[r2SCAN] aluminum arsenide (AlAs) (F-43m), (111) surface plane, asymmetric 19.7 Å slab cleaved across an interlayer gap of 2.46 Å to expose aluminum and arsenic faces, positions optimized in the 1×1 cell, arsenic face, As atom nearest the vacuum (remark: may depend on the slab's thickness): outward displacement from the bulk site = -0.08 Å, lateral displacement from the bulk site = 0.00 Å, Bader charge = -1.60 e, shortest As-Al distance = 2.42 Å, atomic magnetic moment = 0.32 μB
[ωB97M-V/C-PCM//B3LYP-D4] aqueous cleavage of the Ti-N bond of Ti(OH)3-NHTi(OH)3 (a cluster model of the oxidised surface of a nitride of Ti) by HF2⁻ with NH4⁺, explicit solvation by 3 extra waters, 1 molar etchant in preassociated form, bond from metal to entering group formed first (remark: this method missed its lab check; the change with temperature is unreliable; rough, as its top isn't a saddle; the metal has fewer neighbors than in many solids, so may react far more easily than its film; the metal may hold too few waters; ωB97M-V's barriers on metals are below measured ones; forms with a further bridge, which can be much lower, were left out): log10 of the Eyring rate per bond in s⁻¹ (80 °C, 1 mol/L of preassociated etchant) = 8.8
[r2SCAN on r2SCAN+rVV10 geometries] ZrO2(-111) (monoclinic, hydroxylated, bridging OH at 4.5 nm⁻²), O atom (bonded to C, and to Zr of the surface) of intact adsorbed CoCp(CO)2, adsorbate coverage of 0.75 per nm²: Bader charge of O (ground state) = -1.20 e
[r2SCAN molecular dynamics] reconstructed OH-terminated amorphous InGaZnO4 surface with 5.2 HF/nm² added, recoil ejection of Zn(OH2) from the surface, E_recoil = 14.45 eV applied to Zn(OH2) as a whole along the outward surface normal, 2 Zn-O and 2 Zn-F surface bonds, Zn 2.09 Å below the topmost atom, 1.16 nm² cell, 0 K, single trajectory, desorbing fragment = kicked atoms and any ligands dragged along, minus those lost (remark: may be off, as the trajectory didn't conserve energy well; a learned potential made the glass): rise of the departing fragment (at 8.8 fs) = 0.51 Å, rise of the departing fragment (at 17.8 fs) = 1.01 Å, rise of the departing fragment (at 28.3 fs) = 1.55 Å, rise of the departing fragment (at 38.8 fs) = 2.03 Å, rise of the departing fragment (at 52.3 fs) = 2.55 Å, rise of the departing fragment (at 68.8 fs) = 3.03 Å
[r2SCAN] monolayer of MoS2, then modified (S replaced by 2 O: 2.9 per nm²), recoil ejection of SO from the surface, whole SO group kicked along the outward surface normal, 2 S–O bonds to the surface, group's S atom 0.87 Å below the topmost atom, 1.40 nm² cell, 0 K (remark: not checked against measurements): frozen-atom removal energy (to take neutral SO far away with every atom frozen) = 3.53 eV
[r2SCAN] nickel silicide (Ni3Si) (Pm-3m), Be substituting for Ni: Bader charge of Be = 1.55 e, magnetic moment of Be = 0 μB, relaxation volume = -2.0 Å³, shortest Be-Ni distance = 2.37 Å, shortest Be-Si distance = 2.52 Å
[r2SCAN+rVV10] β-Si3N4(0001) with 6.0 NH2 and 6.0 NH per nm², reaction N-H* + B(OiPr)3 → N-B(OiPr)2* + iPrOH (first ligand exchange), 1.50 nm² cell: zero-point correction to the activation barrier (from the adsorbed state) = -0.12 eV, zero-point correction to the transition-state energy (relative to the separated reactants) = -0.12 eV, zero-point correction to the adsorption energy before reaction = 0.01 eV, zero-point correction to the reaction energy (from the separated reactants to the separated products) = 0.00 eV
[r2SCAN] h-BN, vacancy-H pair (V_N–H_i), at the measured lattice, charge 0, atom: N with 3 B at 1.46 to 1.51 Å, 2.4 Å from the defect (remark: the vacancy's electrons may be shared out unevenly): Bader charge of N (ground state) = -2.19 e, change in the Bader charge of N (from the perfect crystal) = 0.03 e
[r2SCAN-D4/SMD//B3LYP-D4 with no outer waters] aqueous conversion of [Co(C3H4N2)2(H2O)4]³⁺ (octahedral, singlet, ligand bound by 2 ring N, protonated at ring N ×2) to [Co(C3H4N2)2(H2O)4]³⁺ (octahedral, quintet, ligand bound by 2 ring N, protonated at ring N ×2), ligand, in any protonation state: imidazole (remark: not checked against measurements): standard Gibbs energy change at 25 °C = 72.0 kJ/mol
[PBEsol on r2SCAN geometries] an extra Ir atom in amorphous LaAlO3, charge +3, Fermi level at mid-gap, mean over cells' lowest sites (remark: not checked against measurements; a learned potential made the glass): solution energy (against bulk Ir) = 4.01 eV, solution energy (against a free Ir atom) = -4.37 eV
[harmonic transition-state theory on r2SCAN+rVV10//rev-vdW-DF2] the reaction Co(CO)3(NO)* → Co(CO)3* + NO* on Si-terminated CoSi2(111) precovered with 3.6 CO per nm², 1.12 nm² cell (remark: the same calculation in rev-vdW-DF2 missed its lab check on clean surfaces' barriers; the path may rise further; only an estimate, as no saddle converged; may be too fast, as any rise to the separated fragments isn't counted): log10 of the forward rate constant in s⁻¹ (200 °C) = -0.6, log10 of the forward rate constant in s⁻¹ (300 °C) = 1.7, log10 of the forward rate constant in s⁻¹ (400 °C) = 3.3
[r2SCAN] amorphous mixed oxide of indium, gallium and zinc in the atomic proportions 2:3:1, O atom (neighbours Ga at 1.92 Å (which has 4 O), Ga at 1.95 Å (5 O), In at 2.19 Å (6 O), Zn at 2.39 Å (4 O); 2.42 Å from the defect) at interstitial H (charge -1; as H on metal; nearest metals Zn at 1.7 Å, Ga at 2.0 Å, In at 2.2 Å, In at 2.3 Å and Zn at 2.9 Å) (remark: not checked against measurements; a learned potential made the glass; usually not the lowest form at this charge; without the cell's charged background, about 0.2 eV higher per unit of positive charge; with the core hole its sign may differ): initial-state O 1s binding-energy shift (relative to its element's mean in the defect-free film) = -0.12 eV, initial-state O 1s binding-energy shift (relative to the same atom without the defect) = -0.54 eV